Simulation summary

Formula; Space group; Case; Functional; Remark; Result
Be2Sn2AsP3; C2; (11-1) surface, ending in P over Be, from the bulk band edges; HSE06; -; electron affinity (EA) 3.93 eV
C8H12Br2O4; P2_1/c, monoclinic; v_{O} defect, atomic position 4e: 0.12, 0.07, 0.11; r²SCAN+rVV10 with HSE06 band edges; Its formation energy is below zero at every Fermi level, so either the crystal takes up this defect in bulk, or a competing phase that would limit it isn't listed; "number of unpaired electrons in the 0 charge state 0.00; number of unpaired electrons in the -1 charge state 1"
SrCuSb; P6_3/mmc, hexagonal; Nd_{Sr} defect; r²SCAN+rVV10 with HSE06 band edges; 4f levels left out; "trap level Et − Ev (+1/0) 0.24 eV; trap depth Ec − Et (+1/0) 0.16 eV"
copper(II) oxysulfate(11-1) surface; C2/m, monoclinic; outermost layer half a layer of Cu, subsurface O, O, S and CuO2, from the bulk band edges; HSE06; -; electron affinity (EA) 4.47 eV